r2SCAN predicts that Sc2TaW5Re (I4mm) has a formation energy per atom of -0.06 eV atom⁻¹. r²SCAN+rVV10 gives SrSnAs2 (R-3m) a formation energy per atom of -0.60 eV atom⁻¹. HSE06 gives Sn2GeO6 (P-421m) a formation energy per atom of -1.65 eV atom⁻¹. r2SCAN predicts that CsRb$_2$Cu$_3$V$_2$O$_8$ (No. 166) has a formation energy per atom of -1.92 eV atom⁻¹. r2SCAN predicts that Zr$_3$SiO$_8$ (No. 121) has a formation energy per atom of -3.54 eV atom⁻¹. r²SCAN+U predicts that Ca$_8$PbCu$_7$F$_{32}$ (No. 1) has a formation energy per atom of -3.11 eV atom⁻¹. r2SCAN predicts that Ce$_4$CuO$_9$ (No. 69) has a formation energy per atom of -3.25 eV atom⁻¹. r2SCAN gives InVO$_2$ (No. 12) a formation energy per atom of -2.00 eV atom⁻¹. r2SCAN predicts that CaLu$_2$Rh$_2$GeSi$_2$ (No. 63) has a formation energy per atom of -0.93 eV atom⁻¹. r2SCAN predicts that Ti$_3$Ir$_2$Au$_2$ (No. 139) has a formation energy per atom of -0.71 eV atom⁻¹. HSE06+D3 predicts that KMo2O4F5 (Pnma) has a formation energy per atom of -2.37 eV atom⁻¹. r²SCAN+rVV10 predicts that magnesium indium selenide (No. 227) has a formation energy per atom of -0.91 eV atom⁻¹. r²SCAN+rVV10 predicts that ordered Sn$_{0.5}$Ge$_{0.5}$Te (No. 11) has a formation energy per atom of -0.13 eV atom⁻¹. r2SCAN predicts that HfGeTe (No. 129) has a formation energy per atom of -0.77 eV atom⁻¹. r²SCAN+rVV10 gives KScTe$_2$ (No. 166) a formation energy per atom of -1.49 eV atom⁻¹. r2SCAN predicts that Hf$_2$TiWC$_4$ (No. 10) has a formation energy per atom of -0.78 eV atom⁻¹.